DFT results

* trigonal ZrSe2(0001) covered by cubic NbIr3(100): r²SCAN+rVV10 (remark: this method failed a lab check: work of separation) work of interfacial separation 1.67 J/m^2
* cubic Na3OCl(110)/orthorhombic BaSiN2(010) interface: r²SCAN+rVV10 with HSE06 band edges barrier height for holes going from Na3OCl to BaSiN2 -1.52 eV, barrier height for electrons going from BaSiN2 to Na3OCl -2.00 eV
* hexagonal ZnO(10-10) covered by orthorhombic Sr2Si(100): r²SCAN+rVV10 work of interfacial separation 1.64 J/m^2, minimum atom–atom distance between film and substrate 2.38 Å, interface dipole -1.96 eV
* trigonal CaMg2Sb2(0001) covered by orthorhombic W2C(010): r²SCAN+rVV10 (remark: this method failed a lab check: work of separation) work of interfacial separation 2.19 J/m^2
* glaserite-type K3NaSe2O8 (P-3m1): r²SCAN+rVV10 K0 38 GPa
* cubic SrTiO3(110)/cubic Gd2O3(110) interface: r²SCAN+rVV10 with HSE06 band edges (remark: 4f levels left out) barrier height for holes going from SrTiO3 to Gd2O3 0.100 eV, barrier height for electrons going from Gd2O3 to SrTiO3 -1.96 eV
* cubic PbSe(100) covered by tetragonal CuPN2(101): r²SCAN+rVV10 work of interfacial separation 1.28 J/m^2, minimum atom–atom distance between film and substrate 2.25 Å, interface dipole 0.235 eV
* monolayer TeO2 stacked on monolayer MoS2: r²SCAN+rVV10 with HSE06 band edges barrier height for electrons going from MoS2 to TeO2 1.19 eV
* AgCd gate electrode on a-ZrO2: r²SCAN with HSE06 band edges (remark: a learned potential made the glass; doubtful) hole injection barrier 3.96 eV
* hexagonal Ru(10-10)/tetragonal ZnCN2(100): r²SCAN+rVV10 with HSE06 band edges (remark: this method failed a lab check: a barrier's change between two metals on one substrate) electron injection barrier 1.99 eV, hole injection barrier 2.93 eV
* cubic BaO(100) covered by cubic ZnSe(100): r²SCAN+rVV10 work of interfacial separation 1.11 J/m^2, minimum atom–atom distance between film and substrate 1.94 Å, interface dipole 2.61 eV
* orthorhombic PtO2(010)/orthorhombic YCrO3(100) interface, fit 3: r²SCAN+rVV10 with HSE06 band edges barrier height for holes going from PtO2 to YCrO3 0.728 eV, barrier height for electrons going from YCrO3 to PtO2 -1.59 eV
* AlAgO2 (P6_3/mmc): r2SCAN meta-GGA strain ε of the best symmetry-retaining coincidence lattice with Si(111) 15.8 %, minimum matching area on Si(111) within 2% lattice mismatch 51 Å², misfit strain for the best simple symmetry-preserving match to Si(111) 22.8 %, in-plane strain for the best simple epitaxial match to the silicon (111) substrate 22.8 %
* tetragonal CaO2(001) covered by tetragonal Ti5Te4(110): r²SCAN+rVV10 (remark: this method failed a lab check: work of separation) work of interfacial separation 2.29 J/m^2
* cubic BaF2(111)/orthorhombic InS(010) interface: r²SCAN+rVV10 with HSE06 band edges barrier height for holes going from BaF2 to InS -5.16 eV, barrier height for electrons going from InS to BaF2 1.78 eV
* Cmc21 MoP2(021) on F-43m CdTe(110): r²SCAN+rVV10 minimum atom–atom distance between film and substrate 2.55 Å, interface dipole 0.301 eV